First-principles data

r²SCAN on HSE06 geometries gives a pair made of a carbon-for-oxygen substitution and a tin-for-hafnium substitution in m-hafnium oxide (charge +1, spin 1/2, on the O site with 3 Hf at a mean 2.08 Å, about C1 symmetry, nucleus: Hf with 6 O at 2.04 to 2.17 Å and 1 C at 2.33 Å, 2.33 Å from the atom with the most spin) (remark: this charge is never the stable one; the isotropic part lacks core polarization) an isotropic hyperfine coupling constant of ¹⁷⁷Hf of 5.05 MHz and a ¹⁷⁷Hf anisotropic hyperfine parameter b (A∥ = a + 2b) of 9.94 MHz.